DFT results

Crystal & Symmetry & Theory & Remark & Result \\
\hline
Tl2SrZn2S4 & C2/m & r²SCAN & without LO-TO splitting & highest-frequency Γ mode without LO–TO splitting 301 1/cm \\
monoclinic Cd$_2$HgZnTe$_4$ & Pm & r²SCAN & - & volume per atom 34 Å3/atom \\